Simulation summary

Task: estimate the r2SCAN+rVV10 result for rhombohedral Y2SiCl2 in R-3m.
Answer: formation energy -1.86 eV/atom

Task: estimate the DFT (r2SCAN) result for MnFeNiH3 in Cmmm.
Answer: formation energy -0.01 eV/atom

Q: What does r2SCAN+rVV10 give for BaBeSi2Te6 in P1?
A: The formation energy is -0.56 eV/atom.

Q: What does r2SCANh give for monoclinic Be4CaO5 in C2?
A: The theoretical band gap is 5.74 eV.

Q: What does hybrid DFT (HSE06) give for α-LaB3O6?
A: The theoretical least direct gap is 7.46 eV.

Task: estimate the r2SCAN+U result for tetragonal Mo2NaKF6 in I4/mmm.
Answer: largest atomic moment 2.22 μB, magnetisation 0.00 T and lead of parallel spins over the best other order -75 meV per magnetic atom

Q: What does hybrid DFT (HSE06) give for monoclinic FeRbSe2 in C2/c?
A: The theoretical least direct gap is 2.34 eV.

Task: estimate the DFT (r2SCAN) result for rhombohedral CuRh5Mn2Sb2 in R3m.
Answer: shear modulus 46 GPa and Young's modulus 126 GPa